DFT results

Calculations on a Ga atom (neighbours O at 1.83, 1.88 and 1.91 Å; H at 1.58 Å; nearest metal Zn at 2.70 Å; 1.55 Å from the defect) at an O vacancy holding one H (charge +1; as H on metal; the missing O was bonded to 1 In, 1 Ga and 1 Zn; nearest metals Ga at 1.5 Å, Zn at 2.4 Å, In at 3.3 Å, Zn at 3.4 Å and Zn at 3.4 Å) in reduced-density amorphous InGaZnO4 (ρ = 5.24 g cm⁻³) with r²SCAN (remark: not checked against measurements; a learned potential made the glass; without the cell's charged background, about 0.2 eV higher per unit of positive charge; with the core hole its sign may differ) yield an initial-state Ga 1s core-level binding energy shift relative to the Ga average in the defect-free film of 0.27 eV and an initial-state Ga 1s core-level shift (CLS) from the same atom's binding energy in the pristine structure of 0.44 eV.